DFT results

[r2SCAN] BaGa5, (10-10) thin film, thickness t ≈ 8 Å: E_vac − E_F = 4.02 eV
[LDA] Be2H3BO5 in P1, atomically thin sheet, number of layers: 3 (remark: doubtful): E_vac − E_F = 2.81 eV
[r2SCAN] Au5CuSn6 in P-31m, (11-20) surface plane, thickness t = 3.7 Å: E_vac − E_F = 4.45 eV
[vdW-DF2] PbZnSe2 in P6_3mc, atomically thin sheet, number of layers: 3 (remark: doubtful: the k-mesh, or the interpolation on it, may be too coarse): E_vac − E_F = 2.59 eV
[r2SCAN+SOC] WPd4 in I4/m, (001) surface plane, thickness t = 5.7 Å: E_vac − E_F = 4.62 eV
[rMS-RPBEl] Ti2VMo2, (0001) thin film, ≈14-Å-thick layer with the outermost Ti substituted by Hf, indices in the ordered crystal's lattice basis: E_vac − E_F = 2.90 eV
[r2SCAN+rVV10+SOC] MoPt2SiGe2 in Pmc2_1, (010) surface plane, thickness t = 9.3 Å: E_vac − E_F = 4.40 eV
[vdW-DF2] Rh6Zn5B in Immm, (001) surface plane, thickness t = 12.2 Å: E_vac − E_F = 4.96 eV
[PBEsol] TaNbVW in F-43m, (110) surface plane, thickness t = 4.5 Å: E_vac − E_F = 4.59 eV
[HSE06] Pt2Ag in P-3m1, (11-20) surface plane, thickness t = 12.4 Å: E_vac − E_F = 4.86 eV
[r2SCAN] MnPt2Zn8 in Immm, (001) surface plane, thickness t = 10.5 Å (remark: not the ground state): E_vac − E_F = 4.39 eV
[r2SCAN] La6In2Al in P-62m, (10-10) surface plane, thickness t = 21.9 Å: E_vac − E_F = 2.67 eV
[HSE06] Ca2MgRh3 in P6_3/mmc, (10-10) surface plane, thickness t = 14.2 Å: E_vac − E_F = 2.86 eV
[HISS] CaNi2In2 in I4/mmm, (100) surface plane, thickness t = 6.5 Å: E_vac − E_F = 4.05 eV
[MVS] La3Pt2Cu4, (001) thin film, approximately 8 Å in thickness, {10-11}-oriented in the parent hexagonal frame, gold in place of the outermost copper: E_vac − E_F = 3.26 eV
[r2SCAN+SOC] La2Y3 in R-3m, (0001) surface plane, thickness t = 14.5 Å: E_vac − E_F = 3.45 eV
[HISS] Sr8Ag in I4/mmm, (001) surface plane, thickness t = 6.6 Å (remark: doubtful: the k-mesh, or the interpolation on it, may be too coarse): E_vac − E_F = 2.59 eV
[HISS] Ru5Rh, (100) thin film, approximately 12 Å in thickness, {10-11}-oriented in the parent hexagonal frame, silver in place of the outermost ruthenium: E_vac − E_F = 4.89 eV
[r2SCAN+rVV10] ScNi2Sb in P6_3/mmc, (10-10) surface plane, thickness t = 10.9 Å: E_vac − E_F = 3.57 eV
[HISS] TiNb2CN2 in I4/mmm, (110) surface plane, thickness t = 8.7 Å: E_vac − E_F = 2.96 eV
[AM05] AgCu2 in P3_112, (11-20) surface plane, thickness t = 8.4 Å: E_vac − E_F = 4.24 eV
[r2SCAN+rVV10] RhCo3Pt in R3m, (11-20) surface plane, thickness t = 7.8 Å: E_vac − E_F = 4.69 eV
[r2SCAN] ScAgZn2 in F-43m, (110) surface plane, thickness t = 6.8 Å: E_vac − E_F = 4.03 eV
[PBEsol] CaRhBi2 in P4/nmm, (100) surface, 9.0 Å film: E_vac − E_F = 3.71 eV